Formula; Symmetry; Case; Method; Remark; Result
saddle point for the gas-phase SiH₂Cl₂ + SiHCl₃ → SiHCl₂SiCl₃ + H₂ silylation reaction; -; on the singlet potential energy surface; ωB97X-D3(BJ); -; "Si-H distance (shorter breaking bond) 1.69 Å; Si-H Mayer bond order (shorter breaking bond) 0.43; Si-H distance (longer breaking bond) 1.96 Å; Si-H Mayer bond order (longer breaking bond) 0.19; Si···Si distance (forming bond) 2.56 Å; Mayer bond order of the forming Si-Si bond 0.63"
Ta; Im3̄m, No. 229; Te_Ta defect; LAK + defect scattering theory; -; residual resistivity per atomic percent in the dilute limit 7.43 μΩ cm per at.%
diamond cubic Si; -; Sn_Si–B_Si complex, charge -1, atom: Sn with 1 B at 2.29 Å and 3 Si at 2.56 Å, part of the defect; HSE06 ΔSCF on r²SCAN geometries; "such values missed their lab check, which had only other elements; one k-point can split like atoms by about 0.3 eV"; Sn 3d XPS chemical shift vs. Sn on the Si site (q = 0) -0.40 eV
the gas-phase dissociative ionization e⁻ + RhH(CO) → Rh(CO)⁺ + H + 2 e⁻; -; -; CCSD(T)//ωB97X-D3(BJ); "not checked against measurements; some of this molecule's thresholds have a large triples correction"; minimum energy thermochemically required for the reaction at 0 K 10.74 eV
gas-phase DEA reaction Ru(O)H + e⁻ → RuH⁻ + O; -; -; r²SCAN-D4//ωB97X-D3(BJ); not checked against measurements; minimum energy thermochemically required for the reaction at 0 K 4.64 eV
a free-standing (101) film of 8 cation layers cut from non-polar orthorhombic (Pbcn) Hf0.5Zr0.5O2; -; indexed on a 4.9 × 5.7 × 5.2 Å cell, Hf and Zr in alternate planes, bare; r²SCAN+rVV10; "not checked against measurements; it may have no barrier to the lower form; only metastable"; "surface stress along the 5.69 Å cell edge (tensile positive) 4.17 N/m; τ_⊥ (surface stress normal to the 5.69 Å cell edge, tension positive) 4.59 N/m; magnitude of the shear component of the surface stress along the 5.69 Å axis 1.57 N/m"
the reaction Ir(MeCp)(cod)* → Ir(cyclo[C(CH2)CHCHCHCH])(cod)* + H* on Ir(111); -; cod: 1,5-cyclooctadiene; harmonic transition-state theory on rev-vdW-DF2; this method missed its lab check on barriers; "log10 of the forward rate constant in s⁻¹ at 200 °C 6.8; log10 of the forward rate constant in s⁻¹ at 300 °C 7.9; log10 of the forward rate constant in s⁻¹ at 400 °C 8.7; log₁₀(k_−1/s⁻¹), reverse step, per site with θ = 1 for each reacting adsorbate, T = 300 °C -15.8; log₁₀ of the surface reaction probability per collision from the gas phase at 300 °C 0.0"
gas-phase electron-impact dissociative ionization e + GaH₂(OH₂) → GaH₂⁺ + H₂O + 2e; -; -; ωB97M-V//ωB97X-D3(BJ); not checked against measurements; minimum energy thermochemically required for the reaction at 0 K 7.33 eV
tetragonal P42/nmc HfO₂ with Sr substituting 3.12% of the cation sites and charge-compensating vacancies on 1.56% of the O sites; -; Hf₃₁SrO₆₃ SQS supercell, one configuration, matched to the polar phase's (001) plane at -2% biaxial strain, own lowest-energy orientation; r²SCAN+rVV10; "this method missed its lab check; the tetragonal cell is distorted, and is tetragonal only on average"; energy relative to the polar orthorhombic Pca2_1 film 49.1 meV per formula unit
Hf₀.₅Zr₀.₅O₂ (Pca2₁); -; Hf₁₆Zr₁₆O₆₄ SQS supercell, one configuration, matched to the polar phase's (111) plane at +2% biaxial strain, own lowest-energy orientation; HSE06 on r²SCAN+rVV10 geometries; not checked against measurements; "energy of the highest filled state with respect to the polar Pca2_1 film's, with the anions as the alignment reference 0.00 eV; CBM relative to the polar Pca21 film's CBM, anion-aligned 0.00 eV"
CHCCHCO on Rh(111); -; -; rev-vdW-DF2; -; "ΔZPE of adsorption 0.04 eV; q_ads (Bader) -0.70 e; change in work function due to adsorption of one adsorbate per 1.01 nm² -0.31 eV; largest harmonic frequency of the adsorbed species 3014 cm^-1"
amorphous HfO2 with 6.7 OH per nm²; -; "bis(ethylcyclopentadienyl)ruthenium adsorbed on a full inhibitor layer of aniline (bound by aniline + OH* → C6H6N* + H2O; 4.2 per nm²), less one molecule per cell,, 1.19 nm² cell, gas at 10 Pa"; transition-state theory on rev-vdW-DF2//r²SCAN+rVV10; "not checked against measurements; one patch of a glass that a learned potential made; with estimated vibrations"; common logarithm of the fraction of sites occupied by the intact molecule at equilibrium at 250 °C, disregarding reactions -8.6
NTi; Fm3̄m, No. 225; random distribution of nitrogen vacancies, 2.9 defects per 100 lattice sites, i.e. 6% of the N sublattice; r²SCAN on PBEsol geometries; -; "approx. Ti share of PDOS(E_F) 90 %; approx. N share of PDOS(E_F) 10 %"
gaseous Mo(NH2)3; -; name: triamidomolybdenum; ωB97M-V//ωB97X-D3(BJ); "not checked against measurements; spin-contaminated"; vertical electron affinity EA_v 0.20 eV
electron-impact ion-pair formation from gas-phase SrI₂ giving SrI⁺ and I⁻; -; -; CCSD(T)//ωB97X-D3(BJ); not checked against measurements; minimum energy thermochemically required for the reaction at 0 K 6.31 eV
graphite(0001) surface; -; one impact of a neutral 36 eV Ar atom, normally incident, aimed 0.08 Å from one top-layer C atom and 1.36 Å from another, substrate temperature 0 K, depths relative to the highest substrate atom, negative above it; r²SCAN molecular dynamics; one trajectory, not a mean; "E_k(projectile) at t = 1 fs 36.03 eV; E_k(projectile) at t = 5.9 fs 35.78 eV; E_k(projectile) at t = 10.9 fs 33.64 eV; E_k(projectile) at t = 16.2 fs 24.24 eV; E_k(projectile) at t = 21.7 fs 10.12 eV; E_k(projectile) at t = 24.6 fs 4.95 eV"
amorphous SiO₂ surface at a coverage of 4.1 OH per nm²; -; "C atom (in a molecule with no bond to the surface; bonded to 3 H and Si; one of 3 alike) of intact adsorbed SiMe3Cl, adsorbate coverage of 0.69 per nm²"; r²SCAN on r²SCAN+rVV10 geometries; "one small patch, and a learned potential made the glass; the surface is metastable, as it has a lower form"; "Bader effective charge of carbon in the ground state -0.72 e; QTAIM charge of C in the presence of the core hole, including the hole's charge -1.42 e; increase in the adsorbate's Bader electron population with the core hole (an overestimate of the charge transfer) 0.06; highest minus lowest initial-state C 1s core-level shift (CLS) among like atoms 0.21 eV"
free-standing θ-Al₂O₃(001) slab (C2/m) with 6 cation layers; -; 1 NH₃ adsorbed per side per 34 Å², (2×1) surface unit cell, indices of the 11.8 × 2.9 × 5.6 Å bulk cell; r²SCAN+rVV10; "not checked against measurements; sensitive to the arrangement of H; the k-mesh can miss a band edge"; "ionisation potential averaged over the two faces 6.62 eV; depth of the conduction band minimum below the vacuum level, averaged over both faces 2.23 eV; calculated band gap (counting any surface states) 4.39 eV"
gas-phase ligand exchange Co(acac)2 + BH3 → CoH(acac) + BH2OC(CH3)(CHC(CH3)(O)); -; acac: acetylacetonate; r²SCAN-D4//ωB97X-D3(BJ); not checked against measurements; transition-state enthalpy at 298 K (relative to the separated reactants, quartet path, step 1 of 2) -85.1 kJ/mol
HfO₄Si; I4₁/amd, No. 141; V_O defect, charge -1, spin 1/2, about Cs symmetry, nucleus: Hf with 7 O at 2.14 to 2.76 Å, with the most spin; HSE; "hardly checked against measurements for such a metal; this charge is never the stable one; the orbital term is left out, and may be large; the isotropic part lacks core polarization"; "¹⁷⁷Hf A-tensor eigenvalue of smallest magnitude -39.5 MHz; intermediate-magnitude principal value of the ¹⁷⁷Hf hyperfine tensor -44.7 MHz; ¹⁷⁷Hf HFC principal value A_ii (greatest in magnitude) -69.4 MHz"
amorphous indium gallium zinc oxide with an atomic ratio of In:Ga:Zn = 4:2:3; -; O atom (bonded to 1 In and 3 Zn at 1.91 to 2.13 Å), non-defective cell, melt-quench realization 1; LAK on r²SCAN geometries; "such values missed their lab check; a learned potential made the glass"; ¹⁷O quadrupolar coupling constant C_Q -2.38 MHz
(Mg, Zr) co-doped layered hexagonal AlN with 12.5% Mg and 12.5% Zr on the cation sites, layers held flat; -; unstressed, disorder represented by a single Al₃₆Mg₆Zr₆N₄₈ quasirandom cell; GGA-PBEsol; not checked against measurements; "lattice parameter a 3.392 Å; unit-cell edge c 4.264 Å"
Ge–Zr pair (neutral atoms, isolated); -; lowest-lying state found, unrestricted orbitals; scalar-relativistic ωB97M-V; unlike r2SCAN's; "number of excess majority-spin electrons at a distance of 1.5 Å 0.00; number of excess majority-spin electrons at a distance of 1.6 Å 0.00"
the (10-13) twin boundary in WC-type WC; -; -; RPBE; not checked against measurements; work of separation 5.67 J m-2
CTa; Fm3̄m, No. 225; Ni diffusing by the vacancy mechanism, substituting for Ta, as a complex with a vacant Ta site; r²SCAN; not checked against measurements; impurity–vacancy binding energy (positive if attractive) 0.12 eV
amorphous InGaZnO4 (cooled at 3 K/ps); -; Zn atom (bonded to 4 O at 1.87 to 2.04 Å), defect-free, quenched sample 3; LAK on r²SCAN geometries; "such values missed their lab check; a learned potential made the glass"; ⁶⁷Zn quadrupole coupling C_Q (eQV_zz/h) -26.4 MHz
gas-phase dissociative electron attachment e⁻ + AlMe2(SMe) → AlMe(SMe)⁻ + CH3; -; -; PBE0-D3(BJ)//ωB97X-D3(BJ); not checked against measurements; minimum energy thermochemically required for the reaction at 0 K 2.05 eV
gaseous Co(CO)2(NO); -; name: dicarbonyl(nitrosyl)cobalt; ωB97M-V//ωB97X-D3(BJ); "spin-contaminated; not a one-electron transition, so may not be a spectrum's first strong band"; E(cation, optimized) − E(cation, neutral geometry) -0.57 eV
(La_Hf, V_O) defect pair at the 180° domain wall parallel to (100) in the polar orthorhombic Pca2₁ phase of Hf₀.₅Zr₀.₅O₂; -; with the tetragonal pattern reversed and the polar layers in register, cations ordered in planes that alternate along c, charge +1, defect at (0, 0, 0) and (0.25, -0.25, 0.25) of the non-polar parent's cell, 3-fold O site, one defect per 51 Å² of wall, wall moving with oxygen crossing the cation plane; LDA on r²SCAN+rVV10 geometries; not checked against measurements; E_b of the pristine domain wall (same wall area) 0.138 eV
SiBrI₃* dissociation to SiBrI₂* + I* over the hexagonal MoSi₂(101̄1) surface with Si termination; -; -; harmonic transition-state theory on rev-vdW-DF2; this method missed its lab check on barriers; "log10 of the forward rate constant in s⁻¹ at 200 °C 8.5; log10 of the forward rate constant in s⁻¹ at 300 °C 9.3; log10 of the forward rate constant in s⁻¹ at 400 °C 9.9; log₁₀ of the surface reaction probability per collision from the gas phase at 300 °C -2.3"
amorphous In-Ga oxide (In:Ga = 1:2); -; "Ga atom (bonded to 4 O; 2.62 Å from the defect) at interstitial H (charge +1; as a hydroxyl; nearest metals Ga at 2.4 Å, In at 2.5 Å, Ga at 2.6 Å, In at 2.7 Å and Ga at 2.8 Å)"; LAK on r²SCAN geometries; "such values missed their lab check; a learned potential made the glass"; ⁷¹Ga C_Q -12.7 MHz
Cu₂Si₂Y; I4/mmm, No. 139; -; RPBE + Boltzmann transport; the same calculation in r2SCAN missed its lab check; "a-axis phonon-limited resistivity at 673 K 25.7 μΩ cm; phonon-limited electrical resistivity along c at 673 K 25.8 μΩ cm; ρ_ph,avg at 673 K (average over directions) 25.7 μΩ cm"